According to r²SCAN+U, NiTi4O4(PO4)4 (P2_1/c) has a valence band effective density of states N_v at room temperature of 8.1e+19 cm⁻³, an energy offset ΔE to the next same-spin valence band of 0.00 eV and a depth of the opposite-spin valence-band top below the VBM of 0.11 eV.